Computed values

HISS run on As vacancy in the interfacial region between Al₂O₃ and the Ga-terminated GaAs(001) substrate, interface 1 (Al₂O₃ on the upper cation-terminated (001) face of GaAs), 7.6 Å into GaAs, bonded to 4 Ga (remark: one site in one model; one charge is only metastable; the same calculation in HSE06 missed its lab check) finished: ε(+2/+1) − E_VBM, GaAs = -0.04 eV